DFT results

compound & symmetry & theory & net moment [μB per atom] \\
\hline
C$_8$H$_{12}$MnN$_2$O$_4$S & Pmc2$_1$, orthorhombic & r²SCAN+rVV10 & 0.00 \\
NiPbK$_2$O$_4$ & C2, monoclinic & r²SCAN+U & 0.25 \\
VHfTe$_4$ & C2/m, monoclinic & r²SCAN+rVV10 & 0.00 \\
tetragonal Al3AuCe & #107 & r²SCAN & 0.00 \\
Ba2CeNpS6 & P21/c & r²SCAN+rVV10 & 0.30 \\
RaAg6F12 & R-3m & r²SCAN & 0.00 \\
Ag$_2$Rb$_3$HP$_4$O$_{14}$ & P$\bar{1}$, triclinic & r²SCAN & 0.00 \\
C$_8$H$_8$Cu$_3$Na$_2$O$_{16}$ & P$\bar{1}$, triclinic & r²SCAN+U+rVV10 & 0.03 \\